Simulation summary

According to DFT-HSE06, RbFeSbF6 in No. 1 has a calculated least direct gap of 4.13 eV and a calculated band gap with spin-orbit coupling of 4.03 eV.
According to r2SCAN+rVV10, hafnium telluride (Hf2Te3) in No. 12 has a reflectance (450 nm) of 36 %, a reflectance (550 nm) of 37 %, a reflectance (633 nm) of 39 % and a reflectance (650 nm) of 39 %.
At the r2SCAN+rVV10 level, strontium lead magnesium chloride (SrPb2MgCl8) in No. 10 shows an energy above hull of 77 meV/atom, a cohesive energy of 3.65 eV/atom, a density of 3.89 g/cm³ and a formation energy with spin-orbit coupling of -1.891 eV/atom.
At the DFT-r2SCAN level, BaSrCa2Pd intermetallic in No. 123 shows a bulk modulus of 22 GPa.
According to DFT-r2SCAN, Cu3O3F in No. 2 has a mean Bader charge (Cu) of 1.21 e, a mean Bader charge (O) of -0.97 e and a mean Bader charge (F) of -0.71 e.
At the DFT-r2SCAN level, Y2Sc2CBi2 in No. 139 shows a field gradient Vzz (Y) of -8.64 ×10²¹ V/m², a field gradient's asymmetry (Y) of 0.00, a field gradient Vzz (Sc) of -11.4 ×10²¹ V/m², a field gradient's asymmetry (Sc) of 0.15, a quadrupole coupling size (Sc) of 60.8 MHz and a highest NQR line (Sc) of 13.0 MHz.
According to r2SCAN+rVV10, Mg2SeBr2 in No. 166 has a distance to the next valence band of 0.00 eV.
According to DFT-r2SCAN, anglesite (PbSO4) in No. 62 has a volume of 13.3 Å³/atom.
According to DFT-r2SCAN, full-Heusler Ru2CrAl in Fm-3m has a nearest neighbours (Ru–Al) of 2.57 Å and a nearest neighbours (Ru–Cr) of 2.57 Å.
At the r2SCAN+rVV10 level, LiCaI3 in P21/m shows a hole mass (normal to the ab plane) of 0.62 m_e, a hole mass (along b) of 1.8 m_e and a hole mass (along a) of 7.1 m_e.
At the DFT-r2SCAN level, the 193Ir Mössbauer spectrum of ZrRuIrIn in F-43m shows an isomer shift against Ir metal (Ir) of -0.27 mm/s and a quadrupole splitting (Ir) of 0.00 mm/s.
According to DFT-r2SCAN, FeNiP4 in P2/m has an elastic constant (C46) of 0.4 GPa.